Calculated properties

With HSE06+D3, we obtain for a sheet of YHSe2 in P21/m (1 layer) a theoretical band gap of 2.69 eV.

With DFT (LDA), we obtain for Rh2Ir3Pt3 in C222 a theoretical band gap of 0.00 eV.